- TiC [No. 225], B hopping between interstitial positions, B2H6 and H2 partial pressures of 1 bar each, dilute-solution approximation, compound formation neglected: PBEsol + harmonic transition-state theory on rescaled r²SCAN geometries and vibrations (remark: not checked against measurements) log₁₀[Φ/(atoms m⁻¹ s⁻¹)] at 100 °C -15.1, log₁₀[Φ/(atoms m⁻¹ s⁻¹)] at 400 °C 3.9, log₁₀[Φ/(atoms m⁻¹ s⁻¹)] at 800 °C 12.8
- Ni3Si [Pm-3m], H trapped at a vacancy of Si: r²SCAN (remark: not checked against measurements) base-10 logarithm of the number of vacancies per host atom needed to bind half of the hydrogen atoms at 100 °C -6.1, base-10 logarithm of the number of vacancies per host atom needed to bind half of the hydrogen atoms at 400 °C -4.1, base-10 logarithm of the number of vacancies per host atom needed to bind half of the hydrogen atoms at 800 °C -3.1
- RuAl [Pm-3m], H migration by the interstitial mechanism, at the highest saddle for diffusion in three dimensions, H next to 3 Ru and 2 Al: r²SCAN net Bader charge of hydrogen -0.57 e, H Bader volume 4.0 Å³
- 1,3-dimethylimidazol-2-ylidene adsorbed on α-cristobalite SiO2(101) with 2.4 OSiMe3 and 2.4 OH per nm², adsorbed as the whole molecule, 0.61 per square nanometre: ωB97M-V//r²SCAN+rVV10 (remark: not checked against measurements; distant slab atoms move, so it may depend on the cell's size; one of several forms of this termination) adsorbate binding energy E_b (more negative = stronger binding) -1.07 eV
- InGaZnO4 [No. 10], O_{i}-Sn_{Ga} complex, Ga and Zn ordered in rows, charge 0, spin 1/2, about C1 symmetry, nucleus: O with 2 Zn at 1.98 Å, 1 O at 2.14 Å, 1 Ga at 2.21 Å and 1 Sn at 2.21 Å, part of the defect, 2.14 Å from the atom with the most spin: DD-PBE0 on HSE06 geometries (remark: this charge is never the stable one) ¹⁷O isotropic hyperfine coupling constant -65.6 MHz, b(¹⁷O) in A∥ = a + 2b -63.4 MHz, ¹⁷O NQCC -5.78 MHz, site spin magnetisation (Voronoi-cell integration) 0.388 electrons
- CH3NH2 adsorbed on the Ru(0001) surface: r²SCAN+rVV10//rev-vdW-DF2 (remark: the same calculation in rev-vdW-DF2 missed its lab check) adsorption energy ΔE_ads (exothermic negative) -1.52 eV, energy of formation from CH4(g), NH3(g) and H2(g) -0.38 eV
- amorphous In-Ga-O with In:Ga = 1:1, O atom (bonded to 3 Ga; 3.55 Å from the defect) at interstitial H (charge -1; as a hydroxyl; nearest metals In at 2.6 Å, In at 2.7 Å, Ga at 2.8 Å, In at 2.8 Å and In at 3.0 Å): r²SCAN (remark: such values missed their lab check; a learned potential made the glass; the structure isn't a minimum in HSE06; metals trap two of the electrons, and in HSE06 such forms are almost never as stable as charge +1; includes a lasting rearrangement of the glass) nuclear quadrupole coupling constant C_Q of ¹⁷O 6.33 MHz, η_Q 0.46
- CoBe12 [No. 139], crystal structure from r2SCAN: r²SCAN + Boltzmann transport with a constant mean free path (remark: not checked against measurements) transverse orbital magnetoresistance Δρ/ρ at Bλ = 100 T nm (averaged over three axes) 0.92 %, transverse orbital magnetoresistance Δρ/ρ at Bλ = 1000 T nm (averaged over three axes) 25 %, orbital magnetoresistance with field parallel to current (average of three axes, B times mean free path = 100 T nm) 0.34 %, orbital magnetoresistance with field parallel to current (average of three axes, B times mean free path = 1000 T nm) 4.7 %